First-principles data

Ni3In2Te2 (space group C2/m) was studied in HSE06 hybrid DFT, where its electronic density of states near the Fermi level (within about 0.2 eV) equals 0.292 states/eV per atom.
MgTaAg6 (space group P4/mmm) (on the lattice of MgTaPd6) was studied in PBEsol+SOC, where its electronic density of states near the Fermi level (within about 0.2 eV) equals 0.618 states/eV per atom.
Within PBEsol+SOC, URhGa5 (space group P4/mmm) (remark: doubtful: the average over energy may be far from the value at the Fermi level itself, and can even change the other way) is found to have an electronic density of states near the Fermi level (within about 0.2 eV) of 0.821 states/eV per atom.
Within GGA-PBEsol, ScNiBi2 (space group P4/nmm) (at 1 GPa) is found to have an electronic density of states near the Fermi level (within about 0.2 eV) of 0.627 states/eV per atom.
Zr2FeSi2 (space group C2/m) (-0.5% uniaxial strain along [001]) was studied in DFT-LDA, where its electronic density of states near the Fermi level (within about 0.2 eV) equals 0.559 states/eV per atom.
Within LAK, NbMoTe4 (space group R3m) (at 1.5 GPa) is found to have an electronic density of states near the Fermi level (within about 0.2 eV) of 0.462 states/eV per atom.
Within r2SCAN meta-GGA, Ti3Te (space group Pm-3n) (-1% uniaxial strain along [001]) is found to have an electronic density of states near the Fermi level (within about 0.2 eV) of 1.423 states/eV per atom, an elastic strain energy of 0.989 meV atom⁻¹ and a uniaxial stress (tension positive) of -1.805 GPa.
CaAu4In2 (space group I4/mmm) (-2% biaxial strain in the (100) plane) was studied in r2SCAN meta-GGA, where its electronic density of states near the Fermi level (within about 0.2 eV) equals 0.276 states/eV per atom, its elastic strain energy equals 6.770 meV atom⁻¹ and its ⟨σ_∥⟩ (tension positive) equals -2.775 GPa.
Within GGA-PBEsol, Mn3Ir4Ga (space group Pmmm) (-2.4% biaxial strain in the (001) plane) (remark: doubtful) is found to have an electronic density of states near the Fermi level (within about 0.2 eV) of 0.598 states/eV per atom, a spin polarization around the Fermi energy of 4.45 %, a largest local spin magnetic moment μ_spin of 2.812 μB, an elastic strain energy of 21.93 meV atom⁻¹ and a ⟨σ_∥⟩ (tension positive) of -11.50 GPa.
Mn3Pd (space group I4/mmm) (on the lattice of Mn3Co) was studied in vdW-DF2, where its electronic density of states near the Fermi level (within about 0.2 eV) equals 1.220 states/eV per atom.
Within HSE12s, Rh5MgAl4 (space group P4/mmm) is found to have an electronic density of states near the Fermi level (within about 0.2 eV) of 0.135 states/eV per atom.
CsMnOSe (space group P4/nmm) was studied in BEEF-vdW (remark: not the ground state), where its electronic density of states near the Fermi level (within about 0.2 eV) equals 0.903 states/eV per atom, its spin polarization around the Fermi energy equals 99.47 % and its largest local spin magnetic moment μ_spin equals 4.054 μB.
MgLaNi2Ga2 (space group P-3m1) was studied in LAK, where its electronic density of states near the Fermi level (within about 0.2 eV) equals 0.553 states/eV per atom.
Within DFT-LDA, Ba2HfBiO6 (space group P-1) is found to have an electronic density of states near the Fermi level (within about 0.2 eV) of 0.244 states/eV per atom.
Within r²SCAN+SOC, TiFeSb (space group P63mc) (remark: doubtful) is found to have an electronic density of states near the Fermi level (within about 0.2 eV) of 0.545 states/eV per atom, a largest local spin magnetic moment μ_spin of 1.899 μB and a largest magnitude of the atomic orbital moment μ_L of 0.042 μB.
In2CuMnS4 (space group Amm2) was studied in DFT-LDA, where its electronic density of states near the Fermi level (within about 0.2 eV) equals 0.363 states/eV per atom, its spin polarization around the Fermi energy equals -75.34 % and its largest local spin magnetic moment μ_spin equals 3.617 μB.